{"formula": "Ga₄In₂N₄SbP", "sg": "#8", "xc": "r2SCAN meta-GGA", "ΔH_f [eV atom⁻¹]": -0.17}
{"formula": "KLiWO₄", "sg": "#82", "xc": "DFT (PBEsol)", "ΔH_f [eV atom⁻¹]": -2.26}